Calculations on a neutral Ta vacancy defect in Hf2TaNbC4 (space group R-3m, #166) (supercell size: 32 atoms) with optB88-vdW (remark: doubtful: the average over energy may be far from the value at the Fermi level itself, and can even change the other way) yield an electronic DOS in a window of about ±0.4 eV centered on the Fermi energy of 0.305 states/eV per atom.
Calculations on CdGa4Sb4S (space group Cm, #8) with TPSS (remark: doubtful: the gap is so narrow that the bands may be crossed or inverted) yield a computed E_gap of 0.11 eV.
With LDA, we obtain for the (110) surface of Pb2SeTe (space group Pmn21) (12.6 Å film) an ionisation energy of 4.82 eV.
Calculations on a (0 1 0)-oriented La3PtCu surface (space group C2/m, #12) (4.0-Å-thick slab) with r2SCAN yield a surface energy per unit area of 0.90 J/m2.
Calculations on a neutral Zn vacancy defect (site 1 of 2) in Cd3Zn2SSe4 (space group Cm, #8) (supercell size: 30 atoms) with r2SCAN yield a mean outward relaxation of the nearest neighbours around the defect of -0.042 Å and a max. displacement of host atoms of 0.300 Å.
Calculations on a neutral Sn interstitial in Zr6PdSn2 (space group P31m) (27-atom cell, from the pure elements) with rev-vdW-DF2 (remark: doubtful: it includes the strain energy of another functional's geometry) yield an energy of formation of 1.66 eV.
Calculations on a (1 0 0)-oriented Cs2GeCl5Br surface (space group I4mm, #107) (14.7-Å-thick slab) with MS1 yield an ionisation energy of 6.95 eV.
With LDA, we obtain for a (11-20)-oriented Al2PSb surface (space group R3m, #160) (4.1-Å-thick slab) (remark: doubtful: it includes the strain energy of another functional's geometry) a surface energy per unit area of 0.62 J/m2.